First-principles data

orthorhombic Hg1 O4 Zn3 [Pmn2_1], Na(i) by DFT (r2SCAN) (remark: may include the filling of a band) -> binding energy of one added Na atom 0.31 eV, voltage for one added Na atom 0.31 V
tetragonal O2 Si1 [I-42d], Na(i) by DFT (r2SCAN) (remark: may include the filling of a band) -> binding energy of one added Na atom -1.48 eV, voltage for one added Na atom -1.48 V
orthorhombic O3 Rh1 Sr2 [Immm], Na(i) by DFT (r2SCAN) (remark: may include the filling of a band) -> binding energy of one added Na atom -1.58 eV, voltage for one added Na atom -1.58 V